Computed values

formula	case	method	remark	Rh 3d5/2 core-level binding energy relative to E<sub>F</sub> (calibrated against one experimental peak) [eV]	Rh 3d5/2 chemical shift referenced to the substrate's own Rh 3d5/2 line [eV]
clean (111) surface of rhodium	surface Rh atom (bonded to 9 Rh, and to In of the adsorbate; level with the adsorbate-free surface's top heavy atom; one of 3 alike) beside the adsorbed product of the step InMe3 → InMe2* + Me*, θ = 1.01 nm⁻²	RPBE ΔSCF on r2SCAN+rVV10 geometries	its lab check passed, but had no case like this; the product may have lower forms	306.79	-0.43